Simulation summary

interstitial H near the interface of amorphous Al2O3 on amorphous SiO2, 1.5 Å into the amorphous Al2O3 from interface 1, bonded to 1 O at charge +1, bonded to 2 Al at charge -1 / HSE06 hybrid DFT (remark: one site in one model; a metastable level; the H stays a proton, with its electrons on the stack's own atoms; its depth differs with its charge; this method missed its lab check) / (+1/0) charge transition level above the VBM of amorphous Al2O3 5.37 eV / trap depth below the conduction band of amorphous Al2O3, +1/0 transition 0.07 eV / (+1/0) charge transition level above the VBM of amorphous SiO2 5.89 eV / trap depth below the conduction band of amorphous SiO2, +1/0 transition 1.58 eV / (0/-1) charge transition level above the VBM of amorphous Al2O3 2.24 eV / trap depth below the conduction band of amorphous Al2O3, 0/-1 transition 3.20 eV
interstitial carbon close to the interface of Al2O3 with the (0001) face of 4H-SiC, C-face (000-1) 4H-SiC/a-Al2O3 interface 2, 0.5 Å on the Al2O3 side, bonded to 1 C + 3 Si in the +2 state and to 2 Al + 1 C + 1 Si in the -4 state / HSE06 hybrid DFT (remark: one site in one model; a metastable level; includes a wider rearrangement of the stack; involves a charge that breaks a bond of the interface's own; not converged with the cell's size; this method missed its lab check) / (-1/-2) charge transition level above the VBM of amorphous Al2O3 3.33 eV / trap depth below the conduction band of amorphous Al2O3, -1/-2 transition 2.11 eV
near-interface As vacancy at Al2O3 on As-terminated In0.5Ga0.5As(001), 9.7 Å from interface 1 toward the In0.5Ga0.5As bulk, top As-terminated (001) In0.5Ga0.5As/Al2O3 boundary, bonds to 2 Ga + 2 In / HSE06 hybrid DFT (remark: one site in one model; one charge is only metastable; not converged with the cell's size; this method missed its lab check) / (0/-1) charge transition level above the VBM of amorphous Al2O3 4.72 eV / trap depth below the conduction band of amorphous Al2O3, 0/-1 transition 0.72 eV / E(-1/-2) − E_V, with E_V of In0.5Ga0.5As 1.14 eV / trap depth below the In0.5Ga0.5As conduction band edge, -1/-2 transition -0.62 eV / (-1/-2) charge transition level above the VBM of amorphous Al2O3 5.20 eV / trap depth below the conduction band of amorphous Al2O3, -1/-2 transition 0.24 eV
interstitial H near the interface of amorphous Al2O3 on ZnO(11-20), distance to interface 1 = 1.8 Å, in a-Al2O3, CN(O) = 1 at q = +1, CN(Al) = 1 at q = -1 / HSE06 hybrid DFT (remark: one site in one model; one charge is only metastable; not converged with the cell's size; this method missed its lab check) / (+1/-1) charge transition level above the VBM of amorphous Al2O3 3.48 eV / trap depth below the conduction band of amorphous Al2O3, +1/-1 transition 1.96 eV
P_In near the Al2O3/In-terminated InP(001) interface, IF 1, upper cation-terminated (001) InP face against Al2O3, depth 0.9 Å in InP, NN: 2 O, 2 P / HSE06 hybrid DFT (remark: one site in one model; one charge is only metastable; includes a wider rearrangement of the stack; not converged with the cell's size; this method missed its lab check) / (-1/-2) charge transition level above the VBM of amorphous Al2O3 3.62 eV / trap depth below the conduction band of amorphous Al2O3, -1/-2 transition 1.82 eV
N on O's site near the interface of amorphous Al2O3 on amorphous InGa3Zn2O8, 0.2 Å into the amorphous InGa3Zn2O8 from interface 1, at a site bonded to 1 Al + 1 Ga + 1 Zn / HSE06 hybrid DFT (remark: one site in one model; a nearby site is lower; a lower state of another sort isn't counted; includes a wider rearrangement of the stack; not converged with the cell's size; this method missed its lab check) / (+3/+2) charge transition level above the VBM of amorphous Al2O3 1.50 eV / trap depth below the conduction band of amorphous Al2O3, +3/+2 transition 3.94 eV